We ran DFT-PBEsol on Zn<sub>Ni</sub> (site 5 of 5) in Ni<sub>12</sub>PtSb<sub>3</sub> (space group P4/mmm) (8.33% Zn substitution) and found that its DOS near E<sub>F</sub> (about ±0.4 eV) is 1.076 states/eV per atom.